An O atom (bonded to 1 In, 1 Ga and 1 Zn; 2.84 Å from the defect) at an O vacancy holding one H (charge -1; as H on metal; the missing O was bonded to 2 In, 1 Ga and 1 Zn; nearest metals In at 1.6 Å, In at 2.0 Å, Zn at 2.2 Å, Ga at 3.3 Å and Ga at 3.4 Å) in a-InGaZnO4 was studied in r²SCAN (remark: not checked against measurements; a learned potential made the glass; metals trap two of the electrons, and in HSE06 such forms are almost never as stable as charge +1; without the cell's charged background, about 0.2 eV higher per unit of positive charge; with the core hole its sign may differ), where its initial-state O 1s core-level binding energy shift relative to the O average in the defect-free film equals 0.09 eV and its O 1s BE shift (initial state only, same atom, defective minus pristine) equals 0.11 eV.